First-principles data

With r²SCAN, we obtain for Sr4Ag3Au (space group Pmm2, no. 25) a DOS at the Fermi level of 0.61 per eV per atom.